DFT results

Formula & Space group & Case & Functional & Remark & Surface energy [J m⁻²] \\
\hline
Ti5MnRh4 & P4/mmm & (110) surface, 4.2 Å film & PET-OMat-S (machine-learned potential) & - & 1.89 \\
MgAu$_{8}$Al$_{2}$ (110) & C2/m & 7.7 Å slab & WC & doubtful: it includes the strain energy of another functional's geometry & 1.53 \\
Co$_{2}$AgCu$_{2}$Al$_{5}$ (010) & Cm & 6.0 Å slab & PET-OMat-S (machine-learned potential) & - & 1.40 \\
MgHf$_{3}$N (110) & Cmcm & 6.3 Å slab & PET-OMAD-S (machine-learned potential) & - & 1.93 \\
CrPd$_{2}$Au$_{6}$ (010) & C2/m & 4.0 Å slab & HSE06 hybrid DFT & not the ground state; doubtful: it includes the strain energy of another functional's geometry & 1.19 \\
Zr$_{4}$PtSi (101) & P4/mcc & 6.2 Å slab & DFT (PBEsol) & - & 2.00 \\
CaZnOS (11$\bar{2}$0) & P6$_{3}$mc & 5.6 Å slab & HSEsol & doubtful: it includes the strain energy of another functional's geometry & 0.85 \\
Na2HOBr & P21/m & (010) surface, 3.7 Å film & MACE-MPA-0+D3(BJ) (machine-learned potential) & doubtful & 0.43 \\
NaLi$_{4}$NBr$_{2}$ (11$\bar{2}$0) & R$\bar{3}$m & 9.5 Å slab & r2SCAN meta-GGA & - & 0.34 \\
CdHg$_{3}$S$_{2}$Te$_{2}$ (11$\bar{2}$0) & R3m & 8.7 Å slab & HISS & doubtful: it includes the strain energy of another functional's geometry & 0.12 \\
AgAuPdSn & F-43m & (110) surface, 4.6 Å film & HSE06 hybrid DFT & doubtful: it includes the strain energy of another functional's geometry & 0.74 \\
La$_{5}$As$_{4}$Bi (110) & I4/mmm & 6.2 Å slab & HSE06 hybrid DFT & doubtful: it includes the strain energy of another functional's geometry & 0.54 \\
IrSiTe (010) & P2$_{1}$/c & 6.3 Å slab & HSEsol & doubtful: it includes the strain energy of another functional's geometry & 1.61 \\
LiO$_{3}$ (010) & Imm2 & 9.9 Å slab & r2SCAN meta-GGA & - & 0.55 \\
CrNbCN (11$\bar{2}$0) & R3m & 6.1 Å slab & DFT (PBEsol) & - & 2.64 \\
Li$_{3}$AlGa$_{2}$O$_{6}$ (010) & Cm & 4.6 Å slab & MACE-MPA-0 (machine-learned potential) & - & 0.84 \\
Hg$_{3}$STe$_{2}$ (100) & Imm2 & 8.9 Å slab & r2SCAN meta-GGA & - & 0.13 \\
Mg$_{3}$ZnAl$_{3}$ (10$\bar{1}$0) & P6$_{3}$/m & 13.7 Å slab & HSE06 hybrid DFT & doubtful: it includes the strain energy of another functional's geometry & 0.91 \\
TaPt$_{2}$ (001) & I4/mmm & 8.4 Å slab & r2SCAN meta-GGA & - & 2.46 \\
Sn$_{2}$HgBi$_{2}$ (100) & P$\bar{1}$ & 4.4 Å slab & SCAN+rVV10 & doubtful: it includes the strain energy of another functional's geometry & 0.48 \\
Pb$_{3}$SnS$_{3}$Se (11$\bar{2}$0) & R3m & 8.4 Å slab & DFT-LDA & doubtful: it includes the strain energy of another functional's geometry & 0.40 \\
ScAuSn & P63mc & (10-10) surface, 7.8 Å film & AM05 & doubtful: it includes the strain energy of another functional's geometry & 1.50 \\
Pd3Al & I4/mcm & (101) surface, 4.4 Å film & HISS & doubtful: it includes the strain energy of another functional's geometry & 1.43 \\
TaW$_{3}$ (010) & Immm & 9.0 Å slab & MACE-MPA-0 (machine-learned potential) & - & 3.16 \\
Fr2Na3Br5 & C2/m & (010) surface, 7.0 Å film & HSE06 hybrid DFT & - & 0.19 \\
Zr4ZnSb & P4/mcc & (101) surface, 4.3 Å film & r2SCAN meta-GGA & - & 1.42 \\
Sc5Co4Pd & P4/mmm & (110) surface, 6.5 Å film & vdW-DF2 & doubtful: it includes the strain energy of another functional's geometry & 1.49 \\
FeRh4Si2 & R-3m & (0001) surface, 19.9 Å film & HSE06 hybrid DFT & doubtful: it includes the strain energy of another functional's geometry & 1.78 \\
PtSn2 & P21/c & (100) surface, 12.1 Å film & r2SCAN meta-GGA & - & 0.87 \\
AuAg$_{3}$ (010) & C2/m & 5.7 Å slab & DFT-LDA & doubtful: it includes the strain energy of another functional's geometry & 1.60 \\
ScSbSe (110) & P4/nmm & 10.7 Å slab & PET-OMat-S (machine-learned potential) & - & 0.37 \\
BeZnS$_{2}$ (100) & Pna2$_{1}$ & 15.5 Å slab & DFT (PBEsol) & - & 0.56 \\